Crystal, Theory, Remark, "Eth (thermochemical, 0 K) [eV]"
SbH(NiPr2)⁺ formation from gas-phase SbH2(NiPr2) (e⁻ + SbH2(NiPr2) → SbH(NiPr2)⁺ + H + 2e⁻), r²SCAN-D4//ωB97X-D3(BJ), not checked against measurements, 8.95